According to r2SCAN, ordered Ba0.5Ca0.5Au in Amm2, orthorhombic has a dip position in the reflection spectrum of 520 nm and a reflectance at the dip of 31 %.
At the r2SCAN+rVV10 level, Fr4BiBr in C2/c, monoclinic shows a N(E_F) of 0.031 per eV per atom.
According to r2SCAN+rVV10, C5H9Cl2N3 in P21/c has a number of electrons in occupied 2p states per C atom of 2.8, a centre of gravity of the occupied C 2p states with respect to the top of the valence band of -5.27 eV, a number of electrons in occupied 1s states per H atom of 0.6, a centre of gravity of the occupied H 1s states with respect to the top of the valence band of -6.77 eV, a number of electrons in occupied 2p states per N atom of 3.6 and a centre of gravity of the occupied N 2p states with respect to the top of the valence band of -7.11 eV.
At the r2SCAN level, Ca5ScIn6 in Immm (remark: metallic, and in good metals electrons carry most of the heat) shows a bulk modulus divided by modulus of rigidity of 1.78, a v_l of 3.93 km s⁻¹, a transverse sound velocity of 2.23 km s⁻¹, a Debye velocity of 2.48 km s⁻¹, a Debye temperature θ_D of 246 K and a minimum lattice thermal conductivity of 0.52 W/m·K.
At the r2SCAN level, Rh4PdB2 in Ima2, orthorhombic shows a net magnetic moment μ of 0.07 μ_B/atom.
According to r2SCAN, Mg2ZnTeO6 in R3, rhombohedral has a shear modulus μ of 63.2 GPa, a tensile modulus of 166 GPa, a Poisson's ratio (μ) of 0.31, a D_calc of 5.25 g/cm^3, a hydrostatic bulk modulus of 146 GPa and a universal anisotropy index A^U of 1.1.
At the r2SCAN+rVV10 level, K2Y2ZrS6 in C2/m, monoclinic shows a density of states effective mass for electrons of 1.2 m_e, an effective density of states in the conduction band at 300 K of 3.3e+19 cm⁻³, an energy separation between the two lowest conduction bands of 0.29 eV, a m_h of 0.85 m_e, a valence-band density-of-states effective mass of 1.8 m_e and an effective DOS N_v (T = 300 K) of 6.1e+19 cm⁻³.
According to r2SCAN, Mg5In2 in Cmcm, orthorhombic has a partial DOS of In 5s states at E_F per eV and In atom of 0.10 and a partial DOS of In 5p states at E_F per eV and In atom of 0.39.